First-principles data

compound	space group	theory	elastic constant (C44) [GPa]
Sc2Ni6B	Fm-3m	r²SCAN	21.0